Simulation summary

At the GGA-PBE level, B2 PtZr shows a density of states within about 0.2 eV of the Fermi level of 1.055 states/eV per atom and a mean Fermi velocity of 5.361 10⁵ m/s.
At the MACE-MPA-0 (machine-learned potential) level, ScAl<sub>3</sub>O<sub>6</sub> (R3, rhombohedral) (under uniaxial strain of +1.2% in the [0001] direction) (remark: without LO-TO splitting) shows a highest zone-center phonon frequency of 696 cm-1.
At the LDA level, NiPd3 (Pm-3m) (remark: doubtful) shows a net magnetic moment of 0.3 μB/atom.
At the GGA-PBE level, ceria (CeO<sub>2</sub>) (Fm-3m, cubic) (ε = +2% along [110], all other strain components zero) shows a calculated band gap of 1.8 eV. Experiment gives unstrained CeO2 (Fm-3m) a band gap of 3.19 eV.
According to revPBE+D3(BJ), an isolated sheet of ZnCl<sub>2</sub> (biaxially strained in plane by -2%) has an ionization energy of 7.6 eV.
At the MACE-MPA-0 (machine-learned potential) level, PdPb<sub>4</sub> (Ccce, orthorhombic) (under uniaxial strain of -1% in the [010] direction) shows an energy relative to the unstrained cell of 0.303 meV/atom and a uniaxial stress, positive in tension of -0.340 GPa.
At the HSE06@PBE level, ordered Li<sub>4</sub>Sr<sub>0.5</sub>Ca<sub>0.5</sub>B<sub>2</sub>O<sub>6</sub> (P2/m, monoclinic) (strained +3% in shear between [001] and [010]) shows a calculated smallest direct gap of 6.256 eV.
At the r2SCAN+rVV10 level, ordered Zn<sub>0.5</sub>Cd<sub>0.5</sub>PbO<sub>2</sub> (I4mm, tetragonal) shows a formation energy of -1.1 eV/atom.
At the SevenNet-l3i5 (machine-learned potential) level, ordered CoNiSi<sub>0.5</sub>Ge<sub>0.5</sub> (P3m1, trigonal) (remark: without LO-TO splitting) shows a highest zone-center phonon frequency of 387 cm-1.
According to GGA-PBE, Co<sub>2</sub>PI (P-6m2, hexagonal) (P = 10 GPa) has a lattice constant a of 3.307 Å, a lattice constant c of 6.224 Å, a density of 7.769 g/cm³, a mean distance to the nearest neighbour of 2.362 Å, a shortest distance from P to its first shell of neighbours of 2.242 Å and a longest distance from P to its first shell of neighbours of 2.242 Å.
At the rev-vdW-DF2 level, La<sub>2</sub>GeCl<sub>2</sub> (R-3m, rhombohedral) shows a formation energy of -1.8 eV/atom.
According to GGA-PBEsol, Pt<sub>3</sub>Hg (Pm-3m, cubic) (biaxially strained by +1.6% in the (111) plane) has a lowest optical phonon at the zone centre (negative if imaginary) of 92.88 cm⁻¹.